| formula | space group | system | functional | result |
|---|---|---|---|---|
| LuSbP | C2 | on the lattice of LuSbAs | vdW-DF-cx | D(E) averaged from about 0.4 eV below to about 0.4 eV above EF 0.287 states/eV per atom |
| Ge3Br2I4 | P-3m1 | +2% biaxial strain in the (0001) plane | HSE06@PBE | calculated band gap 1.90 eV |
| monoclinic PdNi7 | P2/m | - | MEAM (force field) | B0 188 GPa |
| orthorhombic PdAuSn4Sb4 | C222 | +2.4% strain applied along the [010] axis | DFT-PBE | axial stress under uniaxial loading (tensile positive) 1.387 GPa |